Calculated properties

CH2 on clean Ir(111) (undissociated, 0.98 molecules/nm²) was studied in vdW-DF2 (remark: at best metastable, as a reacted form is lower in r2SCAN+rVV10), where its shortest bond from adsorbate C to surface Ir equals 2.11 Å.